DFT results

formula; space group; theory; remark; formation enthalpy [eV/atom]
cubic Pd₂AgSn; Fm3̄m; rev-vdW-DF2; doubtful: it includes the strain energy of another functional's geometry; -0.26
monoclinic La₄Rh₄InGa; C2/m; r2SCAN; -; -0.82